DFT results

Crystal & System & Functional & Density [g/cm³] & Effective polar phonon frequency [cm-1] \\
\hline
monoclinic ZrO$_{2}$, space group P21/c, doped with beryllium (3.12% of cation sites) and containing 1.56% compensating oxygen vacancies & clamped to the polar phase's (111) plane at +2% biaxial strain, in its own lowest orientation, one quasi-random Zr31BeO63 cell & r2SCAN+rVV10 & 5.881 & 337 \\